Q: What does TASK give for a near-interface Si dangling-bond defect (three C neighbors) in the polar-face SiO₂/4H-SiC stack after substitution of P for the undercoordinated atom (0.8 Å deep in 4H-SiC, interface 1, Si-face (0001) 4H-SiC/SiO₂) (remark: one site in one model; the same calculation in HSE06 missed its lab check)?
A: The E(+1/0) − EV in terms of the 4H-SiC valence band edge is 0.61 eV.